Mo on Al's site near the interface of amorphous Al2O3 on monolayer MoS2, 5.0 Å into the amorphous Al2O3 from interface 1, at a site bonded to 4 O by HSE06+D3(BJ) (remark: one site in one model; shallow levels aren't counted; includes a wider rearrangement of the stack) => ground-state charge for an electron chemical potential at the VBM of monolayer MoS2 2 e, ground-state defect charge q with εF at the monolayer MoS2 conduction-band minimum 1 e